First-principles data

Within r2SCAN+rVV10, a P-3m1 Ta2C(01-11)/Pnma SrHfO3(010) stack is found to have a smallest cross-interface atomic separation of 2.03 angstrom and an interface dipole barrier of 1.81 eV.

Within r2SCAN+rVV10 with HSE06 band edges, Ir(111) on a SnO2(101) substrate is found to have a Schottky barrier height for electrons of 0.38 eV.

TiN(001) on a TiB(210) substrate was studied in r2SCAN+rVV10 (remark: the interface didn't stay intact), where its interface separation energy equals 2.14 J/m2, its effective work of adhesion min(W_sep, 2γ_metal) equals 2.14 J/m2, its Young–Dupré contact angle equals 79 deg and its film–substrate separation equals 1.38 angstrom.

Within r2SCAN+rVV10 with HSE06 band edges, a R3m BaTiO3(11-20)/I-42d CuAlS2(101) heterostructure is found to have a band offset VBM(BaTiO3) − VBM(CuAlS2) of -2.81 eV and a band offset CBM(BaTiO3) − CBM(CuAlS2) of -2.28 eV.

a Fd-3m Lu2Sn2O7(110)/F-43m VFeSb(110) stack was studied in r2SCAN+rVV10, where its work of separation per unit area equals 1.69 J/m2, its smallest cross-interface atomic separation equals 1.78 angstrom and its interface dipole barrier equals 0.65 eV.

the In0.1875Ga0.8125As0.875Sb0.125/Ga0.75In0.25As interface, pseudomorphic on AlP0.5625Sb0.4375(001) was studied in HSE06 + SOC, where its band offset CBM(In0.25Ga0.75As) − CBM(In0.1875Ga0.8125As0.875Sb0.125) equals -0.065 eV, its band offset VBM(In0.1875Ga0.8125As0.875Sb0.125) − VBM(In0.25Ga0.75As) equals 0.140 eV, its calculated bandgap of In0.1875Ga0.8125As0.875Sb0.125 equals 0.788 eV and its calculated bandgap of Ga0.75In0.25As equals 0.863 eV.

Within r2SCAN+rVV10, a Fm-3m LaH2(110)/Ia-3 Sc2O3(110) stack (remark: this method failed a lab check: work of separation) is found to have a work of separation per unit area of 1.21 J/m2.

a P4/nmm LaOF(101)/I4/mmm WSi2(110) stack was studied in r2SCAN+rVV10 (remark: this method missed its lab check), where its film's static dielectric constant along the surface normal equals 13.6.

an I-42d CuAlSe2(103)/I-42d AgGaS2(103) heterostructure, coincidence cell 2 was studied in r2SCAN+rVV10 (remark: not checked against measurements), where its band offset VBM(CuAlSe2) − VBM(AgGaS2) equals 0.71 eV and its band offset CBM(CuAlSe2) − CBM(AgGaS2) equals 0.65 eV.

Within r2SCAN+rVV10, a P63mc BeO(10-10)/Fm-3m RbI(100) stack is found to have a work of separation per unit area of 0.27 J/m2, a smallest cross-interface atomic separation of 3.06 angstrom and an interface dipole barrier of 0.16 eV.

Within r2SCAN+rVV10, a P213 OsSi(100)/P-4m2 HgCdTe2(001) [zincblende (100)] stack is found to have a work of separation per unit area of 1.47 J/m2, a smallest cross-interface atomic separation of 2.65 angstrom and an interface dipole barrier of 0.30 eV.

the ZnSe(001)/Zn interface was studied in r2SCAN with HSE06 band edges (remark: this method failed a lab check: a barrier's change between two contacts on one III–V crystal; this method failed a lab check: a barrier's change between two nitrides or other such compounds on Si or Ge), where its Schottky barrier height for electrons equals 0.64 eV and its Schottky barrier height for holes equals 1.65 eV. In experiments on Zn on ZnSe, the Schottky barrier for electrons is 0.85 eV ((001) face, laterally homogeneous contact).

Within r2SCAN+rVV10 with HSE06 band edges, a film of P6322 Ni3N(0001) on P63/mmc TlInS2(0001) (remark: this method failed a lab check: a barrier's change between two metals on one substrate) is found to have a Schottky barrier height for electrons of 0.04 eV and a Schottky barrier height for holes of 0.74 eV.

Within r2SCAN+rVV10, P63/mmc Re(10-11) on Cmcm Ta3N5(110) is found to have a smallest cross-interface atomic separation of 2.05 angstrom and an interface dipole barrier of 0.92 eV.

Within HSE06 hybrid DFT, an I-42d ZnGeAs2(110)/P-4m2 Ga2AsP(100) [zincblende (110)] heterostructure (remark: not checked against measurements) is found to have a band offset VBM(ZnGeAs2) − VBM(Ga2AsP) of 0.27 eV and a band offset CBM(ZnGeAs2) − CBM(Ga2AsP) of -0.45 eV.

the GaAs0.4375P0.375Sb0.1875/Ge interface, pseudomorphic on GaAs(110) was studied in HSE06 + SOC, where its band offset VBM(GaAs0.4375P0.375Sb0.1875) − VBM(Ge) equals -0.467 eV, its calculated bandgap of GaAs0.4375P0.375Sb0.1875 equals 1.389 eV and its calculated bandgap of Ge equals 0.711 eV.